[optB88-vdW] BaPt4Si4 (001) surface in I4/m, 4.6 Å slab (remark: doubtful: it includes the strain energy of another functional's geometry): surface energy = 1.07 J/m2